DFT results

* OsAl (space group Pm-3m), Pd migration by the vacancy mechanism, on Os's site, paired with a vacancy of Os: DFT-r2SCAN Bader charge of Pd (in the lowest state) -1.51 e, magnetic moment of Pd (in the lowest state) 0 μB, relaxation volume (in the lowest state) -0.6 Å³, shortest Pd-Al distance (in the lowest state) 2.63 Å, shortest Pd-Os distance (in the lowest state) 2.97 Å
* one Hf adatom on pristine θ-TaN(0001) with Ta termination: transition-state theory on r2SCAN+rVV10 with rev-vdW-DF2's prefactor (remark: this method missed its lab check on barriers; the slab's magnetism may be an artefact) rate per path of hopping in the easiest direction (25 °C) 2.8e+07 s⁻¹, rate per path of hopping in the easiest direction (100 °C) 2.6e+08 s⁻¹, rate per path of hopping in the easiest direction (250 °C) 3.2e+09 s⁻¹, rate per path of hopping in the easiest direction (400 °C) 1.3e+10 s⁻¹